DFT results

Crystal & Space group & Case & Functional & Remark & Result \\
\hline
Mn$_2$Sn & I4/mmm & - & r²SCAN & doubtful & G$_{VRH}$ 27.28 GPa; modulus of elasticity (Hill average) 73.56 GPa; elastic stiffness c11 104.8 GPa; elastic stiffness c12 98.16 GPa; elastic stiffness c13 68.42 GPa; elastic stiffness c33 80.70 GPa \\
MgVO$_3$ & Cmcm & +1.6% (100) biaxial strain & HISS & - & magnetization M 0.20 μ_B/atom \\